Calculations on chalcopyrite CdGeP2 with HSE06 hybrid DFT yield a net magnetic moment μ of 0.00 μB/atom. With DFT (PBEsol), we obtain for the Hf2TiSi2 (221) surface [No. 127] an E_surf of 2.35 J/m². Calculations on the CuGeAsTe (11-26) surface [No. 160] with RPBE yield an E_surf of 0.24 J/m². With r2SCAN meta-GGA, we obtain for BiAlO4 [Cmmm] a compression modulus of 194 GPa.